1. BaSrAu$_{2}$Sn (No. 44), ordered Imm2 structure with 47% unlike-atom pairs: r2SCAN meta-GGA D$_{calc}$ 8.472 g/cm3, average nearest-neighbor distance 3.056 Å, a-axis length 6.418 Å, unit-cell edge length b 14.38 Å, lattice parameter c 9.402 Å
2. Nb6Mo5Co (Immm): r2SCAN meta-GGA D$_{calc}$ 9.313 g/cm3, average nearest-neighbor distance 2.750 Å, a-axis length 4.513 Å, unit-cell edge length b 6.381 Å, lattice parameter c 13.57 Å, mean bond length between the Co site and its 14 nearest neighbours 2.937 Å
3. La2NOCl (P3m1): DFT (PBEsol) D$_{calc}$ 5.617 g/cm3, average nearest-neighbor distance 2.498 Å, a-axis length 4.041 Å, lattice parameter c 7.176 Å, mean bond length between the La site and its 4 nearest neighbours 2.379 Å
4. Pb$_{2}$HgSTeSe (No. 8): DFT (PBEsol) D$_{calc}$ 8.523 g/cm3, average nearest-neighbor distance 2.851 Å, a-axis length 21.70 Å, unit-cell edge length b 4.179 Å, lattice parameter c 7.705 Å, β (conventional cell) 107.8 °
5. Ta$_{2}$Nb$_{2}$SiC$_{2}$ (No. 160), ordered R3m structure with 29% unlike-atom pairs: r2SCAN meta-GGA D$_{calc}$ 10.15 g/cm3, average nearest-neighbor distance 2.261 Å, a-axis length 3.120 Å, lattice parameter c 69.81 Å
6. Pb$_{5}$Ge$_{4}$Si$_{7}$ (No. 6): r2SCAN meta-GGA D$_{calc}$ 6.093 g/cm3, average nearest-neighbor distance 2.508 Å, a-axis length 7.066 Å, unit-cell edge length b 4.005 Å, lattice parameter c 14.70 Å, β (conventional cell) 93.58 °
7. Ni$_{5}$PdGe$_{3}$ (No. 38): DFT (PBEsol) D$_{calc}$ 9.352 g/cm3, average nearest-neighbor distance 2.342 Å, a-axis length 3.072 Å, unit-cell edge length b 11.16 Å, lattice parameter c 6.399 Å, average first-shell bond length around the Ni site 2.502 Å
8. AgBiTe$_{2}$ (No. 123): DFT (PBEsol) D$_{calc}$ 8.335 g/cm3, average nearest-neighbor distance 3.052 Å, a-axis length 4.321 Å, lattice parameter c 6.105 Å, closest interatomic contact involving bismuth 3.052 Å [expt.: AgBiTe2 (phase not stated): density = 8.14 g/cm³ (X-ray density)]
9. MgTiPd$_{4}$ (No. 65): r2SCAN meta-GGA D$_{calc}$ 9.017 g/cm3, average nearest-neighbor distance 2.646 Å, a-axis length 4.410 Å, unit-cell edge length b 9.398 Å, lattice parameter c 4.424 Å, mean bond length between the Pd site and its 10 nearest neighbours 2.798 Å
10. ZrV$_{2}$WN$_{2}$ (No. 51): r2SCAN meta-GGA D$_{calc}$ 9.469 g/cm3, average nearest-neighbor distance 2.119 Å
11. RuSi (No. 194): r2SCAN meta-GGA D$_{calc}$ 7.581 g/cm3, average nearest-neighbor distance 2.423 Å, a-axis length 3.323 Å, lattice parameter c 5.918 Å, closest interatomic contact involving ruthenium 2.423 Å [expt.: RuSi (cubic): density = 8.246 g/cm³]
12. Ru4NiRh3Co6 (Pm): DFT (PBEsol) D$_{calc}$ 10.97 g/cm3, average nearest-neighbor distance 2.513 Å, a-axis length 4.494 Å, unit-cell edge length b 2.606 Å, lattice parameter c 14.63 Å, β (conventional cell) 95.98 °
13. Na$_{2}$AgCoCl$_{6}$ (No. 164): DFT (PBEsol) D$_{calc}$ 2.869 g/cm3, average nearest-neighbor distance 2.402 Å, a-axis length 6.567 Å, lattice parameter c 6.592 Å, mean bond length between the Na site and its 9 nearest neighbours 3.170 Å
14. BiSbO$_{4}$ (No. 36): r2SCAN meta-GGA D$_{calc}$ 8.199 g/cm3, average nearest-neighbor distance 2.010 Å, a-axis length 3.951 Å, unit-cell edge length b 14.82 Å, lattice parameter c 5.462 Å, mean bond length between the Sb site and its 6 nearest neighbours 1.981 Å
15. Ag$_{2}$CuSiS$_{2}$Se$_{2}$ (No. 5): r2SCAN meta-GGA D$_{calc}$ 5.091 g/cm3, average nearest-neighbor distance 2.285 Å, a-axis length 13.08 Å, unit-cell edge length b 5.376 Å, lattice parameter c 5.389 Å, β (conventional cell) 114.3 °
16. RbPbBr$_{3}$ (No. 167): HSE06 hybrid DFT D$_{calc}$ 4.418 g/cm3, average nearest-neighbor distance 3.102 Å, a-axis length 8.357 Å, lattice parameter c 19.85 Å, mean bond length between the Rb site and its 3 nearest neighbours 3.453 Å
17. PbZrN2 (R-3m): r2SCAN meta-GGA D$_{calc}$ 9.133 g/cm3, average nearest-neighbor distance 2.367 Å, a-axis length 3.362 Å, lattice parameter c 18.19 Å, mean bond length between the Pb site and its 6 nearest neighbours 2.708 Å
18. AmBi (No. 166): DFT (PBEsol) D$_{calc}$ 11.60 g/cm3, average nearest-neighbor distance 3.187 Å, a-axis length 4.491 Å, lattice parameter c 11.12 Å, mean bond length between the Bi site and its 6 nearest neighbours 3.187 Å
19. NbCo$_{5}$PtAl (No. 38): DFT (PBEsol) D$_{calc}$ 10.53 g/cm3, average nearest-neighbor distance 2.491 Å, a-axis length 4.090 Å, unit-cell edge length b 5.302 Å, lattice parameter c 8.864 Å, mean bond length between the Nb site and its 12 nearest neighbours 2.588 Å
20. AlB2-type MnB$_{2}$ (No. 191): r2SCAN meta-GGA (remark: not the ground state) D$_{calc}$ 5.298 g/cm3, average nearest-neighbor distance 1.924 Å, a-axis length 2.990 Å, lattice parameter c 3.100 Å, mean bond length between the Mn site and its 12 nearest neighbours 2.320 Å [expt.: density = 5.34 g/cm³ (hexagonal, theoretical density from lattice), a = 3.009, c = 3.039 Å]
21. BaSrHgGe (No. 131): r2SCAN meta-GGA D$_{calc}$ 6.415 g/cm3, average nearest-neighbor distance 3.473 Å
22. Sc$_{4}$SiGe$_{3}$ (No. 8): r2SCAN meta-GGA D$_{calc}$ 4.701 g/cm3, average nearest-neighbor distance 2.653 Å, a-axis length 8.026 Å, unit-cell edge length b 7.474 Å, lattice parameter c 5.402 Å, β (conventional cell) 111.8 °
23. NbSn$_{3}$Se$_{8}$ (No. 156): r²SCAN+rVV10 D$_{calc}$ 5.869 g/cm3, average nearest-neighbor distance 2.685 Å, a-axis length 3.752 Å, lattice parameter c 25.08 Å, mean bond length between the Nb site and its 6 nearest neighbours 2.655 Å
24. Ru$_{4}$NiAl$_{3}$ (No. 123): DFT (PBEsol) D$_{calc}$ 8.781 g/cm3, average nearest-neighbor distance 2.547 Å, a-axis length 4.164 Å, lattice parameter c 5.932 Å, mean bond length between the Ni site and its 8 nearest neighbours 2.538 Å